Computed values

PBE0 predicts that BeSiO3 (Aem2) has a theoretical E_g of 8.30 eV.
r2SCAN+rVV10 gives Li2Mn2OS2 (I4/mmm) a theoretical E_g of 1.33 eV.
DFT-HSE06 predicts that IrSbTe (Pca21) has a theoretical E_g of 1.05 eV.
DFT-HSE06 gives CsSrBr2Cl (Cmcm) a theoretical E_g of 5.98 eV.
DFT-HSE06 predicts that KLaSiS4 (P21, No. 4) has a theoretical E_g of 3.62 eV.
DFT-r2SCAN predicts that Lu2Au2In (P4/mbm) has a theoretical E_g of 0.00 eV.
r2SCAN+rVV10 predicts that CuAlSiTe4 (I-4) has a theoretical E_g of 1.01 eV.
DFT-r2SCAN predicts that FeNi3 intermetallic (P63/mmc, No. 194) has a theoretical E_g of 0.00 eV.
DFT-HSE06 gives 1T-ZrS2 a theoretical E_g of 1.75 eV. When it is measured, the band gap is 1.68 eV (C6, indirect).
r2SCANh predicts that the magnesium manganese oxide Mg2MnO3 (P-3m1, No. 164) has a theoretical E_g of 3.70 eV.
DFT-HSE06 gives BaSe2 (C2/c) a theoretical E_g of 1.67 eV.
DFT-HSE06 predicts that elpasolite Cs2NaLaCl6 (Fm-3m) has a theoretical E_g of 6.56 eV.
DFT-PBE predicts that C15 YPt2 has a theoretical E_g of 0.00 eV. Experiment gives it a band gap of 0 eV (C15, a metal, no gap).
DFT-r2SCAN predicts that the lithium silver zinc fluoride LiAgZnF6 (P-31c, No. 163) has a theoretical E_g of 1.04 eV.
vdW-DF-cx gives LuOF (P4/nmm, No. 129) a theoretical E_g of 4.48 eV.
G0W0 with spin-orbit coupling predicts that Na2S2O7 (C2, No. 5) has a theoretical E_g of 9.40 eV.
evGW0 gives kröhnkite-type Na2Cd(SO4)2·2H2O a theoretical E_g of 8.28 eV.
DFT-r2SCAN predicts that the nickel chromium oxide Ni2CrO5 (I41/amd, No. 141) has a theoretical E_g of 0.00 eV.
DFT-HSE06 predicts that Li5OCl3 (P4/mmm) has a theoretical E_g of 6.71 eV.
r2SCAN+rVV10 gives the cesium platinum arsenide CsPtAs3 (Cmcm, No. 63) a theoretical E_g of 0.00 eV.
DFT-HSE06 predicts that Li2SiO3 (Cc, No. 9) has a theoretical E_g of 7.14 eV.
DFT-r2SCAN gives the rubidium strontium fluoride Rb2SrF4 (Cmce, No. 64) a theoretical E_g of 6.38 eV.
DFT-HSE06 gives the radium cadmium arsenide RaCd2As2 (P-3m1, No. 164) a theoretical E_g of 0.71 eV.
r2SCANh predicts that rhombohedral LiNbO3 (R3c, No. 161) has a theoretical E_g of 4.89 eV. Experiment gives it a band gap of 4.2 eV (trigonal, single crystal).
r2SCAN+U gives Fe2BrF5 (Imm2, No. 44) a theoretical E_g of 1.89 eV.
DD-RSH-CAM with spin-orbit coupling predicts that Cd3BeS4 (I-42m) has a theoretical E_g of 3.23 eV.
DFT-HSE06 gives TlPt2S3 (P-3m1) a theoretical E_g of 1.58 eV.
DFT-HSE06 gives the cesium copper gold antimonide Cs4CuAuSb2 (C2/m, No. 12) a theoretical E_g of 1.73 eV.
HSEsol predicts that the potassium aluminum telluride KAlTe2 (Pna21, No. 33) has a theoretical E_g of 3.22 eV.
r2SCAN+rVV10 gives SnGeSe2 (Pmc21, No. 26) a theoretical E_g of 0.94 eV.
DD-RSH-CAM with spin-orbit coupling gives the tin oxide SnO2 (Imm2, No. 44) a theoretical E_g of 3.39 eV. In the lab, SnO2 (P42/mnm) shows a band gap of 3.5 eV (n-type electrode).
r2SCANh predicts that the magnesium tin phosphide MgSnP2 (Cmmm, No. 65) has a theoretical E_g of 1.43 eV.